Relaxed structures from a DFT study of an O vacancy near the interface of HfSiO4 on Si(001)

They can include metastable forms and reference structures, such as a clean host or a free molecule. Learned potentials proposed many of the starting structures, and made any amorphous part.

A reaction's end (H6Hf19O87Si123, charge +2), relaxed in HSE06:
235
Lattice="10.8885 0 0 0 10.8885 0 -1.2979 0.0441 32.6726" pbc="T T T"
O 1.164 3.928 0.089
O 3.564 6.805 0.088
O 9.214 1.415 0.154
Si 0.228 5.224 0.47
Si 4.798 5.768 0.463
Si 5.613 10.247 0.508
Si 8.081 2.496 0.632
Si 10.32 0.34 0.703
Si 2.534 7.919 0.75
Si 7.399 8.642 0.658
Si 2.24 2.876 0.761
Si 9.3 4.177 1.734
Si 6.462 1.241 1.784
Si 6.42 6.863 1.818
Si 3.81 4.137 1.911
Si 3.82 9.517 1.885
Si 9.162 9.561 1.896
Si 1.008 1.403 2.059
Si 1.077 6.72 2.074
Si 7.856 5.471 3.095
Si 5.154 2.672 3.156
Si 10.523 8.158 3.228
Si 2.43 10.87 3.239
Si 7.827 0.013 3.287
Si 10.541 2.836 3.292
Si 5.093 8.132 3.3
Si 2.472 5.412 3.39
Si 6.527 4.067 4.496
Si 3.771 1.367 4.578
Si 9.191 1.41 4.602
Si 9.158 6.798 4.567
Si 1.043 9.506 4.569
Si 6.468 9.517 4.623
Si 1.044 4.085 4.684
Si 3.786 6.806 4.702
Si 10.573 0.01 5.907
Si 7.834 2.744 5.946
Si 5.179 5.402 5.935
Si 2.402 2.687 5.975
Si 10.54 5.467 5.957
Si 7.825 8.145 5.96
Si 2.382 8.174 5.977
Si 5.104 10.888 5.955
Si 1.03 1.329 7.32
Si 6.476 1.365 7.29
Si 3.783 4.067 7.286
Si 9.195 4.087 7.316
Si 1.022 6.812 7.312
Si 6.488 6.771 7.333
Si 3.743 9.531 7.329
Si 9.212 9.528 7.267
Si 5.124 2.713 8.649
Si 2.41 5.438 8.625
Si -0.336 8.172 8.644
Si 7.838 10.873 8.621
Si -0.337 2.706 8.658
Si 7.843 5.42 8.697
Si 5.104 8.143 8.667
Si 2.378 10.872 8.694
Si 9.163 1.343 10.004
Si 3.77 1.363 9.999
Si 1.054 4.08 9.978
Si 6.464 4.052 10.043
Si 3.742 6.779 10.035
Si 9.208 6.812 10.008
Si 1.008 9.495 10.034
Si 6.489 9.511 9.998
Si 2.433 2.748 11.332
Si -0.306 5.443 11.325
Si -0.386 10.855 11.348
Si 5.128 10.883 11.337
Si 7.787 2.657 11.401
Si 5.115 5.42 11.402
Si 2.371 8.133 11.394
Si 7.837 8.142 11.369
Si 1.058 1.336 12.572
Si 9.207 4.068 12.63
Si 3.79 9.51 12.673
Si 6.414 1.304 12.81
Si 3.771 4.062 12.782
Si 1.011 6.759 12.763
Si 6.491 6.787 12.751
Si 9.138 9.516 12.753
Si -0.314 2.667 13.881
Si 2.398 10.901 13.931
Si 7.843 5.329 14.073
Si 2.427 5.45 14.128
Si -0.367 8.155 14.075
Si 5.124 8.183 14.083
Si 5.075 2.685 14.202
Si 7.728 10.784 14.177
Si 9.207 1.353 15.236
Si 1.048 3.971 15.326
Si 1.08 9.552 15.283
Si 3.591 1.322 15.476
Si 3.812 6.83 15.476
Si 9.018 6.949 15.461
Si 6.504 4.012 15.55
Si 6.373 9.437 15.677
Si 10.091 5.074 16.11
Si -0.208 0.129 16.526
Si 8.207 2.822 16.737
Si 5.547 5.825 16.689
Si 2.561 8.418 16.688
Si 1.938 2.368 16.844
Si 4.683 10.656 16.84
Si 7.197 7.535 16.917
O 9.229 4.114 17.066
O 0.808 1.23 17.243
O 3.566 9.54 17.521
H 9.952 10.275 17.586
O 1.562 7.679 17.76
H 1.124 5.427 17.939
O 5.264 0.674 18.101
O 8.163 2.004 18.11
H 5.149 5.452 18.067
O 2.305 2.897 18.327
H 0.963 4.984 18.53
O 7.585 7.568 18.506
Hf 0.624 7.224 19.381
Si 4.813 1.052 19.596
O 3.188 0.68 19.687
O -0.226 0.493 19.82
O 9.87 5.915 19.837
O 4.043 7.776 19.794
O 9.97 8.605 19.766
Hf 8.882 1.741 19.947
Hf 1.566 2.13 20.044
O -0.057 3.317 20.085
O 1.377 9.2 20.101
O 5.126 2.519 20.157
O 4.362 5.114 20.234
Hf 3.371 9.55 20.231
O 7.542 0.43 20.324
O 8.385 3.673 20.387
O 1.959 6.331 20.411
Hf 8.257 7.342 20.355
Si -0.119 9.878 20.449
Si 9.764 4.437 20.637
O 5.245 10.635 20.552
Si 3.572 6.467 20.654
Si 4.312 3.685 21.002
O 2.77 3.242 21.076
O 7.652 9.037 21.282
Si 6.695 10.417 21.489
O 7.109 6.279 21.64
O 1.454 1.016 21.938
O -0.398 9.897 22.023
O 9.392 1.655 22.078
O -0.857 4.817 22.188
O 3.789 6.837 22.179
O 3.188 9.847 22.199
O 9.377 7.403 22.271
O 4.988 3.935 22.484
O 5.788 9.275 22.617
O 6.99 0.607 22.695
Si 2.709 0.424 22.835
O 3.896 1.45 22.935
Si 8.113 1.701 23.131
Si 9.756 6.092 23.157
Hf 7.446 8.026 23.202
Hf -0.124 0.388 23.345
O 7.46 3.157 23.356
Hf 6.648 5.047 23.357
Hf 4.271 8.223 23.484
O 5.841 6.99 23.946
O 8.353 5.968 24.002
O 0.149 6.238 24.092
O 2.214 8.011 24.074
O 1.881 0.127 24.192
Hf 4.622 2.765 24.259
O 9.001 1.035 24.351
O 7.93 9.195 24.622
Si 1.41 6.846 24.885
O -0.192 10.024 24.946
O 5.683 1.34 25.032
O 5.696 4.425 25.147
O 2.481 5.674 25.218
O 4.027 9.328 25.229
O 3.045 3.15 25.352
Hf 1.795 9.454 25.793
Hf 8.918 10.35 25.837
Si 2.549 4.415 26.24
O 0.985 7.695 26.188
Si 5.945 1.143 26.595
Si 4.556 9.351 26.768
O 7.48 0.711 26.905
O 1.095 4.301 26.95
O -1.033 1.18 26.969
O 5.665 8.226 27.103
O 1.183 10.628 27.25
O 5.092 10.806 27.151
O 5.673 2.556 27.282
Hf 5.742 4.482 27.273
O 8.992 9.174 27.41
O 3.618 4.648 27.457
O 3.164 9.155 27.543
O 7.652 4.765 27.766
Si 0.221 0.796 27.862
O 1.152 2.033 28.412
Hf 8.419 1.126 28.697
O 5.187 6.193 28.664
Si 5.806 7.696 28.66
Hf 0.613 4.117 28.799
O 9.581 3.224 28.892
Si 8.49 8.908 28.919
Si 8.669 4.616 29.017
O 7.39 7.71 29.021
O 3.555 0.871 29.107
O -0.901 5.618 29.086
O -0.585 0.337 29.217
O 5.287 3.864 29.526
O 7.858 10.289 29.455
Si 2.321 1.716 29.605
O 4.907 8.614 29.609
Hf 3.68 5.071 29.737
O 1.631 5.733 29.655
O 7.168 2.098 29.774
O -1.07 8.526 29.832
Hf 3.349 9.821 29.753
O 2.418 3.33 29.905
O 1.623 8.799 29.967
Si 6.559 3.418 30.438
O 7.745 4.555 30.353
Hf 0.186 7.031 30.439
O 1.587 0.675 30.616
Hf 0.189 10.113 30.775
O 3.966 5.387 31.619
O 3.839 10.279 31.627
O -0.943 6.103 31.743
O 6.102 3.187 31.957
H 6.511 8.289 31.957
O 0.396 8.436 32.084
O -1.061 10.792 32.066
H 1.636 2.219 32.336
